{"formula": "CSi3", "sg": "No. 115", "case": "+6.75% [100]/[001] shear strain", "xc": "r2SCAN", "DOS at the Fermi level [states/eV per atom]": 0.086}
{"formula": "molybdenum phosphide", "sg": "No. 194", "case": "uniaxial [1-100] strain of +3%, laterally clamped", "xc": "PBEsol", "remark": "doubtful", "DOS at the Fermi level [states/eV per atom]": 0.475}
{"formula": "Ba2TiNbSe6", "sg": "No. 164", "xc": "r2SCAN", "DOS at the Fermi level [states/eV per atom]": 0.115}
{"formula": "RhCo", "sg": "P-6m2", "xc": "PBE", "DOS at the Fermi level [states/eV per atom]": 1.044, "⟨vF⟩ [10⁵ m/s]": 3.719, "spin polarisation of the electronic states near the Fermi level [%]": -27.58, "largest local magnetic moment (spin contribution) [Bohr magnetons]": 1.912}
{"formula": "AlVRe2", "sg": "No. 216", "case": "uniaxially strained by -1.5% along [001]", "xc": "PBE", "DOS at the Fermi level [states/eV per atom]": 0.917, "⟨vF⟩ [10⁵ m/s]": 3.764}
{"formula": "Zr3N", "sg": "R-3c", "case": "-1.5% biaxial strain in the (0001) plane", "xc": "r2SCAN", "DOS at the Fermi level [states/eV per atom]": 0.783, "strain energy per atom [meV per atom]": 6.912, "average in-plane stress (tensile positive) [GPa]": -4.045}
{"formula": "NbTaC2", "sg": "No. 166", "xc": "WC", "DOS at the Fermi level [states/eV per atom]": 0.342, "⟨vF⟩ [10⁵ m/s]": 8.160}
{"formula": "Pr2NiTiO6", "sg": "No. 225", "case": "external pressure of 4 GPa", "xc": "r2SCAN", "DOS at the Fermi level [states/eV per atom]": 1.938, "spin polarisation of the electronic states near the Fermi level [%]": 100, "largest local magnetic moment (spin contribution) [Bohr magnetons]": 2.037}
{"formula": "LuSe", "sg": "F-43m", "xc": "PBE", "DOS at the Fermi level [states/eV per atom]": 0.514, "⟨vF⟩ [10⁵ m/s]": 6.012}
{"formula": "germanium antimonide", "sg": "No. 225", "xc": "LDA", "DOS at the Fermi level [states/eV per atom]": 0.496, "⟨vF⟩ [10⁵ m/s]": 14.45}
{"formula": "AuHgPb8", "sg": "C222", "case": "+3% biaxial strain in the (010) plane", "xc": "PBE", "DOS at the Fermi level [states/eV per atom]": 0.487, "average in-plane stress (tensile positive) [GPa]": 1.139}
{"formula": "CrFeZnIn", "sg": "No. 99", "xc": "PBE+rVV10L", "DOS at the Fermi level [states/eV per atom]": 0.474, "⟨vF⟩ [10⁵ m/s]": 2.667, "spin polarisation of the electronic states near the Fermi level [%]": 10.06, "largest local magnetic moment (spin contribution) [Bohr magnetons]": 3.046}
{"formula": "SnMoSe4", "sg": "P-6m2", "case": "at 6 GPa", "xc": "r2SCAN+rVV10", "DOS at the Fermi level [states/eV per atom]": 0.283}
{"formula": "RuNiGe2", "sg": "No. 4", "case": "+1.5% biaxial strain in (010), no Poisson relaxation", "xc": "r2SCAN", "DOS at the Fermi level [states/eV per atom]": 0.137}
{"formula": "ZrTiSi4", "sg": "No. 38", "case": "uniaxially strained by -1% along [010]", "xc": "PBEsol", "DOS at the Fermi level [states/eV per atom]": 0.193, "strain energy per atom [meV per atom]": 1.019, "uniaxial normal stress (compression negative) [GPa]": -2.138}
{"formula": "Rb2VPAs", "sg": "No. 71", "xc": "r2SCAN", "DOS at the Fermi level [states/eV per atom]": 0.408, "spin polarisation of the electronic states near the Fermi level [%]": 17.75, "largest local magnetic moment (spin contribution) [Bohr magnetons]": 1.986}
{"formula": "FeMn7C2", "sg": "P4/mmm", "xc": "LDA", "remark": "doubtful", "DOS at the Fermi level [states/eV per atom]": 0.915, "spin polarisation of the electronic states near the Fermi level [%]": 58.59, "largest local magnetic moment (spin contribution) [Bohr magnetons]": 2.577}
{"formula": "MgP2ZrS6", "case": "2D form, lattice fixed to that of MgP2TiS6", "xc": "PBEsol", "DOS at the Fermi level [states/eV per atom]": 0.562}
{"formula": "TiSiS2", "sg": "No. 25", "xc": "PBE+D3(BJ)", "DOS at the Fermi level [states/eV per atom]": 0.181, "⟨vF⟩ [10⁵ m/s]": 4.404}
{"formula": "Mo2IrCu", "sg": "No. 25", "xc": "PBEsol", "DOS at the Fermi level [states/eV per atom]": 0.696, "⟨vF⟩ [10⁵ m/s]": 3.972}
{"formula": "HfIr2", "sg": "No. 227", "case": "lattice fixed to that of HfCo2", "xc": "optB88-vdW", "DOS at the Fermi level [states/eV per atom]": 0.683}
{"formula": "IrSe2", "sg": "P-3m1", "case": "-1.2% biaxial strain in the (0001) plane", "xc": "rev-vdW-DF2", "DOS at the Fermi level [states/eV per atom]": 0.660, "⟨vF⟩ [10⁵ m/s]": 4.222, "strain energy per atom [meV per atom]": 3.804, "average in-plane stress (tensile positive) [GPa]": -2.489}
{"formula": "CdGeS2", "sg": "No. 140", "case": "(001) in-plane biaxial strain of +2.4%", "xc": "PBE", "DOS at the Fermi level [states/eV per atom]": 0.364}
{"formula": "TiMo", "sg": "No. 65", "case": "external pressure of 8 GPa", "xc": "PBEsol+SOC", "DOS at the Fermi level [states/eV per atom]": 1.110, "⟨vF⟩ [10⁵ m/s]": 4.582}
{"formula": "Ta2MoHg", "sg": "No. 225", "xc": "LDA", "DOS at the Fermi level [states/eV per atom]": 0.349, "⟨vF⟩ [10⁵ m/s]": 2.846}
{"formula": "Au4PbSnP4", "sg": "No. 38", "xc": "revPBE", "DOS at the Fermi level [states/eV per atom]": 0.344}
{"formula": "PtNiSi2", "sg": "No. 26", "case": "uniaxially strained by -1% along [010]", "xc": "WC", "DOS at the Fermi level [states/eV per atom]": 0.235}
{"formula": "MnSiS3", "case": "sheet", "xc": "rev-vdW-DF2", "DOS at the Fermi level [states/eV per atom]": 0.428, "spin polarisation of the electronic states near the Fermi level [%]": -41.62, "largest local magnetic moment (spin contribution) [Bohr magnetons]": 2.400}
{"formula": "rock salt silicon carbide", "xc": "PBE", "DOS at the Fermi level [states/eV per atom]": 0.152, "⟨vF⟩ [10⁵ m/s]": 4.608}
{"formula": "Ni2Ag3Cu2Ga", "sg": "Pmmm", "case": "at 3 GPa", "xc": "PBEsol", "DOS at the Fermi level [states/eV per atom]": 0.279}
{"formula": "Pb2GeSn", "sg": "No. 156", "case": "external pressure of 4 GPa", "xc": "PBEsol", "remark": "doubtful", "DOS at the Fermi level [states/eV per atom]": 0.210, "⟨vF⟩ [10⁵ m/s]": 5.133}
{"formula": "MgCuZn2O4", "sg": "No. 111", "xc": "PBE", "DOS at the Fermi level [states/eV per atom]": 0.781, "spin polarisation of the electronic states near the Fermi level [%]": -100, "largest local magnetic moment (spin contribution) [Bohr magnetons]": 0.567}